amorphous-phase InGaZnO₄, Zn atom (bonded to 4 O; 3.93 Å from the defect) at an O vacancy (charge 0; the missing O was bonded to 1 Ga and 3 Zn; nearest metals Zn at 1.7 Å, Zn at 1.8 Å, Ga at 1.8 Å, Zn at 2.6 Å and In at 3.4 Å)
functional: LAK on r²SCAN geometries
remark: such values missed their lab check; a learned potential made the glass
quadrupole coupling C_Q of ⁶⁷Zn: 15.7 MHz